Relaxed structures from a DFT study of Ca on B's site at the coherent twin boundary on (111) in BP (F-43m); a rotation twin

They can include metastable forms, forms that only their symmetry keeps from distorting, and reference structures, such as a clean host or a free molecule. Many lattices were held, and may come from another functional. Learned potentials proposed many of the starting structures, and made any amorphous part.

A periodic cell with the fault and a point defect at one site (167 B, 1 Ca and 168 P atoms, charge -1), relaxed in r2SCAN:
336
Lattice="9.6139 -5.5506 0 0 11.1011 0 0 0 36.678" pbc="T T T"
P 4.794 -2.764 1.896
P 8.007 -2.769 1.907
P 0 0.004 1.916
P 3.208 0.008 1.908
P 6.41 0.004 1.916
P 1.608 2.781 1.907
P 4.822 2.787 1.894
P 8.014 2.776 1.91
P 0 5.545 1.903
P 3.205 5.555 1.916
P 6.407 5.559 1.909
P 1.601 8.326 1.909
B 6.386 -3.682 2.534
B 3.231 1.87 2.53
B 0.001 7.386 2.548
B 1.606 -0.924 2.562
B 4.805 -0.919 2.565
B 8.012 -0.923 2.566
B 0 1.86 2.558
B 6.413 1.855 2.566
B 1.603 4.628 2.566
B 4.81 4.632 2.565
B 8.008 4.627 2.563
B 3.202 7.406 2.566
P 6.388 -3.685 4.482
P 1.603 -0.924 4.521
P 4.806 -0.92 4.532
P 8.011 -0.923 4.533
P 0 1.855 4.516
P 3.229 1.868 4.475
P 6.413 1.853 4.533
P 1.603 4.627 4.532
P 4.808 4.631 4.532
P 8.01 4.627 4.524
P 0 7.391 4.502
P 3.201 7.404 4.533
B 7.972 -4.602 5.104
B 1.645 0.951 5.09
B 0 9.225 5.144
B 3.204 -1.847 5.187
B 6.405 -1.845 5.183
B 4.811 0.931 5.183
B 8.014 0.924 5.187
B 0 3.7 5.185
B 3.209 3.705 5.182
B 6.41 3.704 5.188
B 1.6 6.475 5.187
B 4.803 6.482 5.184
P 1.844 1.052 6.984
P 7.791 6.587 7.006
P 9.611 3.538 7.071
P 9.612 -1.855 7.152
P 6.39 -1.82 7.159
P 4.845 0.929 7.16
P 8.002 0.899 7.16
P 3.223 3.732 7.159
P 6.411 3.7 7.156
P 1.611 6.449 7.16
P 4.769 6.48 7.16
P 3.201 9.25 7.155
B 4.803 -2.772 7.81
B 7.971 -2.743 7.791
B 3.263 0.01 7.794
B 6.414 0.004 7.809
B 8.002 2.729 7.8
B 1.642 2.81 7.79
B 4.809 2.778 7.81
B 0 5.544 7.81
B 3.2 5.556 7.809
B 6.35 5.561 7.796
B 1.609 8.28 7.799
Ca 0.033 0.152 8.431
P 8.004 -2.779 9.801
P 3.204 0 9.802
P 6.408 -0.004 9.806
P 9.612 -0.006 9.804
P 1.606 2.77 9.802
P 4.81 2.773 9.804
P 8.012 2.764 9.801
P 3.203 5.546 9.806
P 6.405 5.551 9.802
P 1.6 8.314 9.801
P 4.802 8.323 9.804
B 6.402 -1.856 10.475
B 9.612 -1.856 10.467
B 4.806 0.925 10.475
B 8.011 0.917 10.476
B 9.612 3.611 10.543
B 3.209 3.694 10.474
B 6.411 3.697 10.469
B 1.599 6.467 10.476
B 4.804 6.475 10.475
B 3.2 9.247 10.468
B 1.665 0.957 10.559
B 7.943 6.509 10.554
P 9.609 5.532 10.853
P 6.402 -1.854 12.445
P 9.612 -1.853 12.439
P 4.809 0.926 12.445
P 8.013 0.914 12.446
P 3.209 3.696 12.445
P 6.405 3.694 12.439
P 1.599 6.465 12.446
P 4.802 6.476 12.445
P 3.205 9.245 12.439
P 1.649 0.947 12.513
P 9.612 3.636 12.507
P 7.961 6.498 12.511
B 9.612 -3.687 13.123
B 4.805 -0.925 13.094
B 8.006 -0.933 13.094
B 6.412 1.844 13.094
B 9.613 1.8 13.149
B 3.24 1.867 13.149
B 1.605 4.618 13.094
B 4.806 4.625 13.094
B 7.994 4.61 13.122
B 3.199 7.394 13.094
B 6.37 7.418 13.149
B 1.616 10.16 13.123
P 9.612 -3.696 15.074
P 4.804 -0.927 15.061
P 8.01 -0.932 15.061
P 6.41 1.847 15.061
P 9.613 1.825 15.089
P 3.221 1.856 15.089
P 1.602 4.619 15.061
P 4.807 4.623 15.061
P 8.003 4.617 15.074
P 3.201 7.397 15.061
P 6.39 7.407 15.089
P 1.608 10.167 15.074
B 8.005 -2.777 15.726
B 3.208 -0.001 15.725
B 6.408 -0.004 15.714
B 9.613 -0.017 15.733
B 1.606 2.774 15.725
B 4.816 2.777 15.733
B 8.011 2.765 15.726
B 3.203 5.547 15.714
B 6.403 5.55 15.725
B 9.612 5.546 15.716
B 1.6 8.316 15.726
B 4.795 8.328 15.733
P 8.009 -2.777 17.682
P 3.206 -0.002 17.682
P 6.409 -0.003 17.676
P 1.603 2.774 17.682
P 4.813 2.776 17.686
P 8.01 2.77 17.682
P -0.001 5.539 17.686
P 3.204 5.547 17.676
P 6.406 5.548 17.682
P 1.602 8.32 17.683
P 4.799 8.327 17.686
P -0.001 11.098 17.676
B 6.406 -1.852 18.334
B 1.602 0.922 18.332
B 4.809 0.923 18.334
B 8.011 0.919 18.334
B -0.001 3.694 18.34
B 3.206 3.699 18.334
B 6.411 3.699 18.34
B 9.613 3.697 18.332
B 1.601 6.47 18.334
B 4.804 6.474 18.334
B 8.01 6.473 18.331
B 3.201 9.25 18.34
P 6.408 -1.851 20.291
P 1.602 0.923 20.291
P 4.808 0.923 20.291
P 8.011 0.922 20.292
P 0 3.696 20.295
P 3.205 3.699 20.291
P 6.411 3.699 20.295
P 1.602 6.472 20.292
P 4.806 6.474 20.291
P 8.011 6.473 20.29
P 0 9.249 20.291
P 3.203 9.25 20.295
B 4.806 -0.927 20.945
B 8.011 -0.928 20.945
B 0 1.847 20.945
B 3.205 1.848 20.943
B 6.41 1.848 20.945
B 1.602 4.623 20.945
B 4.807 4.624 20.945
B 8.012 4.624 20.946
B 0 7.398 20.943
B 3.204 7.399 20.945
B 6.409 7.399 20.943
B 1.601 10.174 20.946
P 4.807 -0.926 22.902
P 8.011 -0.927 22.902
P 0 1.848 22.903
P 3.205 1.849 22.901
P 6.41 1.849 22.902
P 1.603 4.624 22.902
P 4.807 4.624 22.902
P 8.013 4.625 22.903
P 0 7.399 22.901
P 3.205 7.399 22.902
P 6.41 7.399 22.901
P 1.602 10.175 22.903
B 8.012 -2.777 23.554
B 3.205 -0.001 23.554
B 6.409 -0.001 23.555
B 1.603 2.774 23.554
B 4.807 2.774 23.554
B 8.012 2.774 23.554
B 0 5.549 23.554
B 3.205 5.549 23.555
B 6.41 5.549 23.554
B 1.602 8.325 23.554
B 4.807 8.325 23.554
B 0 11.1 23.556
P 4.807 -2.776 25.51
P 8.012 -2.776 25.511
P 0 0 25.511
P 3.205 0 25.51
P 6.41 0 25.511
P 1.603 2.775 25.511
P 4.807 2.775 25.51
P 8.012 2.775 25.511
P 0 5.55 25.51
P 3.205 5.55 25.511
P 6.41 5.55 25.51
P 1.603 8.325 25.511
B 8.012 -4.626 26.164
B 3.205 -1.85 26.164
B 6.41 -1.85 26.164
B 1.603 0.925 26.164
B 4.807 0.925 26.164
B 8.012 0.925 26.164
B 0 3.7 26.164
B 3.205 3.7 26.164
B 6.41 3.7 26.164
B 1.603 6.475 26.164
B 4.807 6.475 26.164
B 0 9.251 26.164
P 8.012 -4.625 28.145
P 3.205 -1.849 28.145
P 6.41 -1.849 28.145
P 1.603 0.926 28.145
P 4.807 0.926 28.145
P 8.012 0.926 28.145
P 0 3.701 28.145
P 3.205 3.701 28.145
P 6.41 3.701 28.145
P 1.603 6.476 28.145
P 4.807 6.476 28.145
P 0 9.252 28.145
B 4.808 -2.774 28.802
B 8.012 -2.774 28.802
B 0.001 0.001 28.801
B 3.205 0.001 28.802
B 6.41 0.001 28.802
B 1.603 2.776 28.802
B 4.807 2.776 28.802
B 8.012 2.776 28.802
B 0.001 5.552 28.802
B 3.205 5.552 28.802
B 6.41 5.552 28.802
B 1.603 8.327 28.802
P 4.807 -2.774 30.758
P 8.012 -2.774 30.758
P 0 0.002 30.756
P 3.205 0.002 30.758
P 6.41 0.002 30.757
P 1.603 2.777 30.758
P 4.808 2.777 30.758
P 8.012 2.777 30.758
P 0 5.552 30.758
P 3.205 5.552 30.757
P 6.41 5.552 30.758
P 1.602 8.328 30.758
B 6.41 -3.698 31.409
B 1.602 -0.923 31.408
B 4.808 -0.923 31.408
B 8.012 -0.923 31.408
B 0.001 1.852 31.408
B 3.205 1.852 31.409
B 6.41 1.852 31.408
B 1.603 4.627 31.408
B 4.808 4.628 31.408
B 8.013 4.628 31.407
B 0.001 7.403 31.409
B 3.205 7.403 31.408
P 6.41 -3.698 33.368
P 1.601 -0.922 33.366
P 4.807 -0.922 33.366
P 8.012 -0.923 33.367
P 0.001 1.852 33.367
P 3.205 1.853 33.368
P 6.411 1.853 33.367
P 1.603 4.628 33.366
P 4.808 4.629 33.366
P 8.014 4.629 33.365
P 0 7.403 33.368
P 3.204 7.404 33.367
B 8.012 -4.622 34.019
B 3.203 -1.846 34.014
B 6.409 -1.846 34.018
B 1.603 0.928 34.019
B 4.809 0.928 34.018
B 8.012 0.927 34.019
B 0.001 3.702 34.015
B 3.206 3.704 34.018
B 6.413 3.705 34.014
B 1.603 6.478 34.019
B 4.807 6.479 34.018
B 0.001 9.254 34.019
P 8.012 -4.621 35.979
P 3.201 -1.845 35.971
P 6.407 -1.845 35.977
P 1.603 0.929 35.98
P 4.809 0.93 35.977
P 8.012 0.927 35.978
P 0 3.702 35.972
P 3.208 3.705 35.977
P 6.414 3.706 35.97
P 1.603 6.477 35.978
P 4.805 6.481 35.978
P 0.001 9.254 35.979
B 4.799 -2.767 36.62
B 8.011 -2.77 36.626
B 0 0.004 36.632
B 3.206 0.004 36.627
B 6.41 0.004 36.632
B 1.604 2.781 36.626
B 4.817 2.785 36.618
B 8.012 2.778 36.628
B 0.001 5.548 36.624
B 3.205 5.554 36.632
B 6.409 5.555 36.627
B 1.603 8.328 36.628

A periodic cell with the fault and a point defect at one site (167 B, 1 Ca and 168 P atoms, charge -1), relaxed in r2SCAN:
336
Lattice="9.6139 -5.5506 0 0 11.1011 0 0 0 36.678" pbc="T T T"
P 4.805 -2.772 1.93
P 7.991 -2.759 1.882
P 3.207 -0.007 1.93
P 6.418 0.003 1.925
P 1.596 2.781 1.933
P 4.85 2.798 1.86
P 8.027 2.777 1.924
P 0.002 5.554 1.93
P 3.212 5.558 1.924
P 6.418 5.564 1.922
P 1.606 8.316 1.9
P -0.001 11.097 1.931
B 9.558 -3.685 2.534
B 3.247 1.87 2.488
B 6.405 -3.692 2.584
B 4.812 -0.921 2.587
B 8.014 -0.921 2.582
B 6.439 1.849 2.57
B 1.608 4.63 2.581
B 4.821 4.649 2.567
B 8.012 4.626 2.589
B 0.011 7.401 2.584
B 3.203 7.403 2.584
B 1.601 10.138 2.564
P 4.062 2.313 4.202
P 9.223 -3.571 4.435
P 1.597 4.617 4.546
P 1.594 10.032 4.509
P 4.798 -0.936 4.555
P 7.998 -0.887 4.559
P 6.482 1.846 4.563
P 8.013 4.619 4.561
P 4.849 4.695 4.555
P 0.001 7.384 4.56
P 3.202 7.379 4.559
P 6.348 7.409 4.564
Ca 1.938 1.442 4.966
B 6.407 -1.844 5.209
B 9.561 -1.824 5.202
B 4.894 0.895 5.227
B 8.046 0.93 5.211
B 6.427 3.705 5.218
B 9.604 3.667 5.211
B 3.257 3.787 5.209
B 1.599 6.469 5.211
B 4.788 6.51 5.21
B 7.885 6.451 5.227
B 3.203 9.207 5.204
P 6.397 -1.858 7.177
P 9.604 -1.872 7.18
P 4.791 0.914 7.187
P 8.01 0.913 7.173
P 3.201 3.679 7.181
P 6.412 3.694 7.18
P 9.605 3.688 7.182
P 1.593 6.462 7.178
P 4.795 6.47 7.174
P 7.992 6.46 7.188
P 3.195 9.24 7.179
P 1.566 0.869 7.385
B 7.998 -2.789 7.836
B 6.402 -0.009 7.834
B 9.605 -0.018 7.837
B 4.808 2.765 7.835
B 8.01 2.759 7.839
B 3.195 5.538 7.833
B 6.393 5.543 7.843
B 1.594 8.314 7.838
B 4.794 8.315 7.839
B 3.203 -0.026 7.894
B 1.59 2.753 7.881
B 9.57 5.516 7.896
P 8.005 -2.788 9.826
P 6.405 -0.01 9.825
P 9.607 -0.011 9.825
P 4.798 2.763 9.826
P 8.004 2.762 9.827
P 3.197 5.541 9.824
P 6.396 5.54 9.829
P 1.595 8.318 9.827
P 4.8 8.315 9.827
P 3.215 -0.023 9.862
P 1.595 2.78 9.854
P 9.582 5.527 9.864
B 6.404 -1.861 10.485
B 9.603 -1.856 10.498
B 1.593 0.912 10.497
B 4.808 0.914 10.501
B 8.005 0.914 10.486
B 3.201 3.695 10.498
B 6.4 3.688 10.486
B 9.602 3.68 10.505
B 1.595 6.467 10.485
B 4.797 6.466 10.487
B 7.992 6.466 10.505
B 3.201 9.232 10.504
P 6.402 -1.859 12.445
P 8.005 0.915 12.446
P 6.402 3.691 12.446
P 1.595 6.466 12.445
P 4.798 6.466 12.447
P 9.603 -1.858 12.451
P 1.594 0.915 12.45
P 4.806 0.918 12.453
P 3.202 3.693 12.451
P 9.607 3.684 12.455
P 7.998 6.47 12.455
P 3.198 9.235 12.454
B 9.605 -3.709 13.104
B 4.801 -0.935 13.102
B 8.003 -0.933 13.104
B 3.199 1.841 13.102
B 6.406 1.842 13.105
B 9.607 1.837 13.106
B 1.596 4.617 13.101
B 4.802 4.617 13.104
B 8.004 4.616 13.102
B 3.197 7.388 13.106
B 6.398 7.394 13.106
B 1.595 10.164 13.104
P 9.607 -3.708 15.061
P 4.802 -0.933 15.061
P 8.004 -0.932 15.062
P 3.199 1.843 15.06
P 6.405 1.843 15.062
P 9.608 1.84 15.063
P 1.597 4.618 15.06
P 4.803 4.618 15.062
P 8.005 4.617 15.061
P 3.198 7.391 15.063
P 6.401 7.394 15.063
P 1.596 10.167 15.061
B 8.005 -2.782 15.715
B 3.199 -0.008 15.714
B 6.403 -0.007 15.716
B 9.608 -0.009 15.716
B 1.597 2.768 15.714
B 4.802 2.768 15.715
B 8.007 2.768 15.716
B 3.199 5.542 15.716
B 6.404 5.544 15.716
B 9.608 5.543 15.714
B 1.596 8.317 15.715
B 4.8 8.319 15.717
P 8.006 -2.781 17.674
P 3.2 -0.006 17.673
P 6.404 -0.006 17.674
P 9.609 -0.007 17.674
P 1.598 2.769 17.673
P 4.802 2.77 17.673
P 8.007 2.77 17.674
P 3.2 5.544 17.674
P 6.405 5.545 17.674
P 9.609 5.545 17.673
P 1.597 8.32 17.674
P 4.801 8.32 17.675
B 6.404 -1.856 18.327
B 9.609 -1.856 18.327
B 1.598 0.92 18.326
B 4.802 0.92 18.327
B 8.007 0.919 18.327
B 3.2 3.694 18.327
B 6.405 3.695 18.327
B 9.609 3.695 18.327
B 1.598 6.47 18.327
B 4.802 6.47 18.327
B 8.007 6.47 18.327
B 3.199 9.245 18.327
P 6.405 -1.854 20.286
P 9.61 -1.854 20.286
P 1.598 0.921 20.285
P 4.803 0.921 20.286
P 8.007 0.921 20.286
P 3.201 3.696 20.286
P 6.405 3.696 20.286
P 9.61 3.696 20.286
P 1.598 6.472 20.286
P 4.803 6.472 20.286
P 8.008 6.472 20.286
P 3.2 9.247 20.286
B 9.61 -3.704 20.939
B 4.803 -0.929 20.939
B 8.008 -0.929 20.939
B 3.201 1.846 20.939
B 6.405 1.847 20.939
B 9.61 1.846 20.939
B 1.598 4.622 20.938
B 4.803 4.622 20.939
B 8.008 4.622 20.939
B 3.201 7.397 20.939
B 6.405 7.397 20.939
B 1.598 10.172 20.939
P 9.611 -3.702 22.898
P 4.804 -0.927 22.897
P 8.009 -0.927 22.898
P 3.202 1.848 22.898
P 6.406 1.848 22.898
P 9.611 1.848 22.898
P 1.599 4.624 22.897
P 4.804 4.624 22.898
P 8.009 4.624 22.897
P 3.202 7.399 22.898
P 6.406 7.399 22.898
P 1.599 10.174 22.898
B 3.202 -0.002 23.55
B 1.6 2.774 23.55
B 3.202 5.549 23.55
B 8.009 -2.777 23.55
B 6.406 -0.002 23.55
B 9.611 -0.002 23.55
B 4.804 2.774 23.55
B 8.009 2.774 23.55
B 6.407 5.549 23.55
B 9.611 5.549 23.55
B 1.6 8.324 23.55
B 4.804 8.324 23.55
P 9.612 -5.551 25.508
P 4.805 -2.775 25.508
P 8.01 -2.775 25.508
P 3.203 0 25.508
P 6.408 0 25.508
P 9.612 0 25.508
P 1.601 2.775 25.507
P 4.805 2.775 25.508
P 8.01 2.775 25.508
P 3.203 5.55 25.508
P 6.408 5.551 25.508
P 1.601 8.326 25.508
B 8.01 -4.625 26.162
B 6.408 -1.85 26.162
B 9.612 -1.85 26.162
B 3.203 -1.85 26.162
B 1.601 0.925 26.16
B 4.806 0.925 26.162
B 8.01 0.925 26.161
B 3.203 3.701 26.162
B 6.408 3.701 26.162
B 9.612 3.701 26.162
B 1.601 6.476 26.162
B 4.805 6.476 26.161
P 8.011 -4.624 28.145
P 3.204 -1.849 28.144
P 6.409 -1.849 28.145
P 1.602 0.927 28.142
P 4.807 0.927 28.145
P 8.011 0.927 28.143
P 0 3.702 28.144
P 3.204 3.702 28.144
P 6.409 3.702 28.144
P 1.602 6.477 28.145
P 4.807 6.477 28.143
P 0 9.253 28.144
B 4.807 -2.774 28.801
B 8.012 -2.773 28.802
B 0.001 0.003 28.8
B 3.204 0.003 28.8
B 6.41 0.002 28.801
B 1.603 2.776 28.801
B 4.807 2.777 28.802
B 8.012 2.777 28.801
B 0 5.552 28.801
B 3.205 5.552 28.801
B 6.409 5.553 28.801
B 1.602 8.328 28.802
P 4.807 -2.773 30.757
P 8.012 -2.773 30.76
P 0.003 0.004 30.756
P 3.204 0.004 30.757
P 6.41 0.003 30.758
P 1.603 2.778 30.758
P 4.808 2.778 30.76
P 8.013 2.778 30.758
P 0 5.553 30.758
P 3.206 5.553 30.758
P 6.411 5.554 30.758
P 1.603 8.329 30.76
B 6.41 -3.698 31.41
B 1.604 -0.922 31.411
B 4.806 -0.921 31.405
B 8.012 -0.922 31.411
B 0.002 1.853 31.411
B 3.205 1.853 31.412
B 6.411 1.853 31.41
B 1.603 4.627 31.407
B 4.808 4.629 31.411
B 8.017 4.63 31.404
B 0.001 7.403 31.41
B 3.206 7.403 31.411
P 6.41 -3.696 33.37
P 1.605 -0.921 33.373
P 4.805 -0.92 33.362
P 8.012 -0.921 33.371
P 0.003 1.854 33.373
P 3.206 1.854 33.374
P 6.413 1.855 33.371
P 1.603 4.628 33.365
P 4.811 4.63 33.372
P 8.02 4.633 33.36
P 0.002 7.403 33.371
P 3.206 7.403 33.371
B 8.015 -4.621 34.02
B 3.207 -1.847 34.022
B 6.402 -1.842 34.013
B 1.604 0.929 34.028
B 4.81 0.927 34.02
B 8.014 0.929 34.025
B 0.003 3.705 34.023
B 3.204 3.706 34.022
B 6.424 3.711 34.009
B 1.604 6.473 34.017
B 4.809 6.48 34.025
B 0.003 9.255 34.021
P 8.013 -4.616 35.981
P 3.206 -1.849 35.984
P 6.399 -1.839 35.968
P 9.612 -1.845 35.985
P 1.604 0.926 35.994
P 4.814 0.934 35.98
P 8.015 0.929 35.988
P 3.212 3.705 35.982
P 6.431 3.715 35.961
P 1.605 6.472 35.975
P 4.81 6.48 35.988
P 0.006 9.253 35.982
B 4.807 -2.77 36.64
B 7.99 -2.757 36.61
B -0.001 0.002 36.643
B 3.211 0.003 36.642
B 6.41 0.004 36.637
B 1.603 2.777 36.642
B 4.841 2.797 36.586
B 8.021 2.782 36.635
B 0.004 5.553 36.641
B 3.207 5.553 36.638
B 6.418 5.559 36.634
B 1.606 8.313 36.623

A periodic cell with the fault and a point defect at one site (167 B, 1 Ca and 168 P atoms, charge -1), relaxed in r2SCAN:
336
Lattice="9.6139 -5.5506 0 0 11.1011 0 0 0 36.678" pbc="T T T"
Ca 9.147 -5.273 0.421
P 4.807 -2.775 1.937
P 8.012 -2.778 1.941
P 3.225 -0.004 1.93
P 6.416 0 1.936
P 1.618 2.773 1.932
P 4.815 2.77 1.934
P 8.021 2.764 1.932
P 0.01 5.547 1.934
P 3.208 5.547 1.936
P 6.412 5.552 1.941
P 1.616 8.312 1.93
B 6.41 -3.7 2.6
B 4.82 -0.927 2.602
B 8.025 -0.922 2.597
B 3.214 1.843 2.598
B 6.417 1.847 2.602
B 1.61 4.621 2.602
B 4.811 4.614 2.597
B 0.011 7.397 2.598
B 3.213 7.392 2.602
B 1.707 -0.985 2.66
B 0.018 1.907 2.671
B 7.971 4.583 2.67
P 0.056 -0.032 2.812
P 6.417 -3.705 4.57
P 1.671 -0.964 4.618
P 4.821 -0.935 4.574
P 8.025 -0.929 4.571
P 3.22 1.845 4.568
P 6.415 1.846 4.572
P 0.014 1.888 4.617
P 1.609 4.622 4.572
P 4.816 4.615 4.571
P 7.985 4.594 4.617
P 0.011 7.391 4.567
P 3.219 7.394 4.574
B 8.014 -4.627 5.233
B 6.424 -1.854 5.222
B 1.629 0.92 5.235
B 4.819 0.915 5.223
B 8.019 0.921 5.22
B 3.212 3.696 5.22
B 1.616 6.47 5.223
B 4.817 6.465 5.222
B 0.017 9.231 5.235
B 3.253 -1.878 5.277
B 0.011 3.725 5.267
B 6.392 3.678 5.267
P 8.019 -4.63 7.189
P 3.234 -1.868 7.212
P 6.422 -1.858 7.187
P 1.619 0.919 7.19
P 4.817 0.917 7.187
P 8.022 0.92 7.185
P 0.011 3.711 7.207
P 3.214 3.693 7.185
P 6.405 3.685 7.207
P 1.613 6.47 7.187
P 4.819 6.467 7.187
P 0.013 9.239 7.189
B 8.024 -2.778 7.847
B 0.011 -0.007 7.839
B 3.22 -0.01 7.849
B 6.421 -0.007 7.841
B 1.612 2.772 7.846
B 8.019 2.767 7.845
B 3.215 5.544 7.841
B 6.417 5.541 7.847
B 1.619 8.317 7.848
B 4.828 -2.788 7.86
B 4.809 2.764 7.856
B 0.011 5.553 7.856
P 4.823 -2.786 9.835
P 8.021 -2.78 9.828
P 0.01 -0.007 9.823
P 3.216 -0.007 9.829
P 6.419 -0.006 9.826
P 1.613 2.77 9.828
P 4.812 2.766 9.833
P 8.021 2.768 9.827
P 3.215 5.544 9.826
P 6.418 5.544 9.828
P 0.01 5.55 9.833
P 1.614 8.318 9.829
B 8.021 -4.632 10.485
B 3.217 -1.858 10.487
B 6.421 -1.855 10.49
B 1.612 0.919 10.485
B 4.817 0.917 10.489
B 8.02 0.92 10.489
B 0.01 3.696 10.486
B 3.213 3.695 10.489
B 6.417 3.693 10.486
B 1.613 6.47 10.489
B 4.817 6.467 10.49
B 0.01 9.245 10.485
P 8.02 -4.631 12.44
P 3.214 -1.856 12.442
P 6.419 -1.855 12.443
P 1.611 0.92 12.441
P 4.816 0.918 12.443
P 8.019 0.92 12.443
P 0.009 3.696 12.442
P 3.212 3.695 12.443
P 6.418 3.694 12.441
P 1.612 6.47 12.443
P 4.816 6.468 12.443
P 0.009 9.246 12.44
B 6.418 -3.706 13.094
B 1.611 -0.931 13.093
B 4.816 -0.931 13.096
B 8.02 -0.93 13.096
B 0.008 1.845 13.094
B 3.213 1.845 13.094
B 6.417 1.845 13.095
B 1.61 4.62 13.096
B 4.815 4.619 13.095
B 8.02 4.62 13.093
B 0.008 7.396 13.094
B 3.213 7.395 13.096
P 6.416 -3.704 15.052
P 1.609 -0.929 15.052
P 4.813 -0.93 15.053
P 8.018 -0.929 15.053
P 0.006 1.846 15.052
P 3.211 1.846 15.052
P 6.415 1.846 15.053
P 1.608 4.621 15.053
P 4.813 4.621 15.053
P 8.018 4.621 15.051
P 0.006 7.397 15.052
P 3.211 7.397 15.053
B 4.813 -2.779 15.705
B 8.017 -2.779 15.704
B 0.006 -0.004 15.704
B 3.21 -0.004 15.704
B 6.415 -0.004 15.705
B 1.608 2.771 15.705
B 4.813 2.771 15.705
B 8.018 2.771 15.704
B 0.006 5.547 15.705
B 3.211 5.547 15.705
B 6.415 5.547 15.704
B 1.608 8.322 15.705
P 4.811 -2.778 17.663
P 8.016 -2.777 17.663
P 0.004 -0.002 17.662
P 3.208 -0.002 17.663
P 6.413 -0.002 17.663
P 1.606 2.773 17.663
P 4.811 2.773 17.663
P 8.016 2.773 17.662
P 0.004 5.548 17.663
P 3.209 5.548 17.663
P 6.413 5.548 17.662
P 1.606 8.324 17.663
B 8.015 -4.628 18.314
B 3.208 -1.852 18.315
B 6.413 -1.852 18.315
B 1.606 0.923 18.315
B 4.81 0.923 18.315
B 8.015 0.923 18.315
B 0.004 3.698 18.315
B 3.208 3.698 18.315
B 6.413 3.698 18.315
B 1.606 6.473 18.315
B 4.811 6.473 18.315
B 0.003 9.249 18.315
P 8.013 -4.626 20.273
P 3.206 -1.851 20.273
P 6.411 -1.851 20.273
P 1.604 0.924 20.273
P 4.808 0.924 20.273
P 8.013 0.924 20.274
P 0.002 3.7 20.273
P 3.206 3.7 20.273
P 6.411 3.7 20.273
P 1.604 6.475 20.273
P 4.809 6.475 20.274
P 0.002 9.25 20.273
B 6.411 -3.701 20.925
B 1.603 -0.926 20.925
B 4.808 -0.926 20.925
B 8.013 -0.926 20.926
B 0.001 1.85 20.925
B 3.206 1.85 20.924
B 6.41 1.85 20.925
B 1.603 4.625 20.925
B 4.808 4.625 20.925
B 8.013 4.625 20.925
B 0.001 7.4 20.924
B 3.206 7.4 20.925
P 6.409 -3.7 22.883
P 1.601 -0.924 22.884
P 4.806 -0.924 22.884
P 8.011 -0.925 22.884
P -0.001 1.851 22.884
P 3.204 1.851 22.882
P 6.408 1.851 22.884
P 9.613 1.851 22.883
P 1.601 4.626 22.884
P 4.806 4.626 22.884
P 8.011 4.626 22.884
P 3.204 7.401 22.884
B 9.613 -5.55 23.536
B 4.806 -2.775 23.535
B 8.01 -2.775 23.536
B 3.203 0.002 23.534
B 6.408 0.001 23.535
B 9.613 0.001 23.535
B 1.601 2.776 23.535
B 4.805 2.776 23.535
B 8.01 2.776 23.535
B 3.203 5.551 23.535
B 6.408 5.552 23.535
B 1.6 8.326 23.534
P 9.611 -5.548 25.494
P 4.803 -2.773 25.492
P 8.008 -2.774 25.493
P 3.201 0.003 25.491
P 6.406 0.002 25.493
P 9.611 0.002 25.493
P 1.6 2.777 25.492
P 4.804 2.777 25.493
P 8.009 2.777 25.492
P 3.201 5.553 25.493
P 6.406 5.553 25.493
P 1.597 8.328 25.491
B 8.008 -4.623 26.147
B 3.197 -1.846 26.14
B 6.405 -1.847 26.145
B 9.611 -1.849 26.143
B 1.599 0.928 26.146
B 4.804 0.927 26.146
B 8.008 0.927 26.146
B 3.202 3.703 26.146
B 6.407 3.702 26.143
B 9.61 3.703 26.147
B 1.599 6.478 26.146
B 4.802 6.478 26.145
P 8.006 -4.622 28.131
P 3.192 -1.842 28.118
P 6.401 -1.845 28.127
P 9.609 -1.848 28.123
P 1.597 0.93 28.13
P 4.802 0.929 28.129
P 8.007 0.927 28.129
P 3.201 3.705 28.128
P 6.406 3.704 28.123
P 9.608 3.703 28.13
P 1.597 6.479 28.13
P 4.799 6.481 28.128
B 9.609 -5.547 28.789
B 4.787 -2.763 28.77
B 8.007 -2.769 28.782
B 3.198 0.005 28.785
B 6.403 0.004 28.787
B 9.609 -0.001 28.781
B 1.598 2.781 28.783
B 4.807 2.781 28.781
B 8.005 2.777 28.784
B 3.199 5.554 28.787
B 6.402 5.553 28.782
B 1.596 8.33 28.785
P 9.608 -5.547 30.749
P 4.782 -2.759 30.718
P 7.999 -2.768 30.737
P 3.198 0.009 30.744
P 6.402 0.005 30.748
P 9.608 -0.003 30.737
P 1.6 2.782 30.74
P 4.808 2.784 30.736
P 8.006 2.776 30.741
P 3.198 5.556 30.748
P 6.398 5.56 30.738
P 1.593 8.329 30.744
B 6.369 -3.675 31.341
B 9.61 -3.691 31.392
B 1.598 -0.922 31.402
B 4.796 -0.917 31.395
B 8.005 -0.922 31.396
B 9.607 1.839 31.383
B 3.212 1.864 31.382
B 6.405 1.856 31.399
B 1.596 4.628 31.399
B 4.802 4.631 31.396
B 8.002 4.626 31.392
B 3.194 7.408 31.395
P 6.383 -3.683 33.285
P 9.609 1.841 33.339
P 3.212 1.861 33.338
P 1.599 -0.923 33.366
P 4.802 -0.917 33.362
P 8.005 -0.92 33.362
P 0.01 1.853 33.352
P 6.407 1.855 33.366
P 1.599 4.627 33.365
P 4.8 4.631 33.362
P 8.015 4.618 33.352
P 3.196 7.404 33.362
B 7.988 -4.61 33.882
B 3.203 -1.847 34.021
B 6.402 -1.84 34.008
B 9.608 -1.849 34.016
B 1.63 0.941 33.988
B 4.805 0.934 34.018
B 8.008 0.926 34.019
B 3.203 3.705 34.019
B 6.407 3.708 34.016
B 1.595 6.475 34.018
B 4.797 6.48 34.007
B 0.001 9.222 33.99
P 7.408 -4.276 35.665
P 1.725 0.982 35.925
P 0.011 9.122 35.927
P 3.201 -1.847 35.991
P 6.381 -1.797 35.993
P 4.82 0.941 35.992
P 7.991 0.906 35.993
P 0.008 3.702 35.984
P 3.212 3.73 35.992
P 6.413 3.695 35.984
P 1.597 6.459 35.991
P 4.749 6.476 35.993
B 4.8 -2.77 36.647
B 7.976 -2.698 36.637
B 3.243 0.01 36.636
B 6.391 0.027 36.643
B 9.604 0 36.641
B 8.012 2.736 36.629
B 1.639 2.796 36.629
B 4.803 2.786 36.642
B 6.326 5.544 36.637
B 3.175 5.556 36.643
B 1.613 8.291 36.636
